{"formula": "reactant complex of the gas-phase protolysis Sc(N(CH3)2)3 + HI → Sc(N(CH3)2)2I + HN(CH3)2", "case": "S = 0", "xc": "PBE0-D3(BJ)//ωB97X-D3(BJ)", "remark": "not checked against measurements", "298 K enthalpy referenced to the isolated reactants [kJ/mol]": -41.5}
{"formula": "the product complex of the gas-phase silylation IrCl3 + SiH2Cl2 → Ir(SiHCl2)Cl2 + HCl", "case": "triplet", "xc": "r²SCAN-D4//ωB97X-D3(BJ)", "remark": "not checked against measurements; strong spin-orbit coupling is left out", "298 K enthalpy referenced to the isolated reactants [kJ/mol]": -108.8}
{"formula": "the reactant complex of the gas-phase protolysis ReCl5 + HCOOH → Re(HCOO)Cl4 + HCl", "case": "triplet", "xc": "PBE0-D3(BJ)//ωB97X-D3(BJ) (ωB97X-V for some structures)", "remark": "not checked against measurements; strong spin-orbit coupling is left out", "298 K enthalpy referenced to the isolated reactants [kJ/mol]": -71.8}
{"formula": "gas-phase NbI5···Al(CH3)2Cl adduct formed prior to ligand exchange to NbClI4 and Al(CH3)2I", "case": "S = 0", "xc": "r²SCAN-D4//ωB97X-D3(BJ)", "remark": "not checked against measurements", "298 K enthalpy referenced to the isolated reactants [kJ/mol]": -32.9}
{"formula": "the reactant complex of the gas-phase ligand exchange ScH2Cl + AlH3 → ScH3 + AlH2Cl", "case": "singlet", "xc": "r²SCAN-D4//ωB97X-D3(BJ)", "remark": "not checked against measurements", "298 K enthalpy referenced to the isolated reactants [kJ/mol]": -196.1}
{"formula": "reactant complex of the gas-phase protolysis Rh(C2H4)2(acac) + PH3 → Rh(C2H4)2(PH2) + Hacac", "case": "singlet; Hacac: acetylacetone (enol), acac: acetylacetonate", "xc": "PW6B95-D3(BJ)//ωB97X-D3(BJ)", "remark": "not checked against measurements", "298 K enthalpy referenced to the isolated reactants [kJ/mol]": -33.0}
{"formula": "reactant-complex minimum on the gas-phase potential energy surface for the oxidative addition Co(CO)3 + CH3OH → CoH(CH3O)(CO)3", "case": "doublet spin state", "xc": "PW6B95-D3(BJ)//ωB97X-D3(BJ)", "remark": "not checked against measurements", "298 K enthalpy referenced to the isolated reactants [kJ/mol]": -29.9}
{"formula": "reactant-complex minimum on the gas-phase potential energy surface for the oxidative addition Ru(C6H6) + PH3 → RuH(C6H6)(PH2)", "case": "triplet multiplicity", "xc": "PW6B95-D3(BJ)//ωB97X-D3(BJ) (ωB97X-V for some structures)", "remark": "not checked against measurements", "298 K enthalpy referenced to the isolated reactants [kJ/mol]": -141.2}
{"formula": "gas-phase WHF5···AlH3 adduct formed prior to ligand exchange to WH2F4 and AlH2F", "case": "S = 0", "xc": "PW6B95-D3(BJ)//ωB97X-D3(BJ)", "remark": "not checked against measurements", "298 K enthalpy referenced to the isolated reactants [kJ/mol]": -105.7}
{"formula": "reactant-complex minimum on the gas-phase potential energy surface for the oxidative addition RuCl2(CO)2 + N2H4 → Ru(NH2)2Cl2(CO)2", "case": "S = 0", "xc": "r²SCAN-D4//ωB97X-D3(BJ)", "remark": "not checked against measurements", "298 K enthalpy referenced to the isolated reactants [kJ/mol]": -160.1}
{"formula": "product complex of Mo(N(CH3)2)4 + Si2H6 → Mo(N(CH3)2)3(SiH3) + SiH3N(CH3)2 (gas-phase silylation)", "case": "S = 0", "xc": "PW6B95-D3(BJ)//ωB97X-D3(BJ) (ωB97X-V for some structures)", "remark": "not checked against measurements", "298 K enthalpy referenced to the isolated reactants [kJ/mol]": -2.3}
{"formula": "encounter complex in the gas-phase protolytic reaction of Ta(CH3)3Cl2 with CH3OH yielding Ta(CH3O)(CH3)2Cl2 and CH4", "case": "S = 0", "xc": "r²SCAN-D4//ωB97X-D3(BJ)", "remark": "not checked against measurements", "298 K enthalpy referenced to the isolated reactants [kJ/mol]": -29.6}
{"formula": "product complex (PC) for the ligand exchange ReCl5(g) + AlI3(g) → ReCl4I(g) + AlClI2(g)", "case": "triplet multiplicity", "xc": "r²SCAN-D4//ωB97X-D3(BJ)", "remark": "not checked against measurements; strong spin-orbit coupling is left out", "298 K enthalpy referenced to the isolated reactants [kJ/mol]": -114.9}
{"formula": "product complex of the gas-phase ligand exchange W((CH3)3CN)2(N(CH3)2)2 + BH3 → WH((CH3)3CN)2(N(CH3)2) + BH2N(CH3)2", "case": "S = 0", "xc": "r²SCAN-D4//ωB97X-D3(BJ)", "remark": "not checked against measurements", "298 K enthalpy referenced to the isolated reactants [kJ/mol]": -193.1}
{"formula": "reactant complex of the gas-phase oxidative addition IrCp(CO) + HBr → IrHCpBr(CO)", "case": "triplet multiplicity", "xc": "ωB97M-V//ωB97X-D3(BJ)", "remark": "not checked against measurements; strong spin-orbit coupling is left out", "298 K enthalpy referenced to the isolated reactants [kJ/mol]": -24.8}
{"formula": "intermediate of the gas-phase reaction Ru(C2H5)Cp(CO)2 + Si(NH2)(OSiH3)3 → Ru(NHSi(OSiH3)3)Cp(CO)2 + C2H6", "case": "singlet, in which the incoming O or N is bound to a CO's carbon; second reactant: a molecular model of an amino group on oxide; surface modeled: silicon oxynitride", "xc": "PBE0-D3(BJ)//ωB97X-D3(BJ)", "remark": "not checked against measurements", "298 K enthalpy referenced to the isolated reactants [kJ/mol]": 27.9}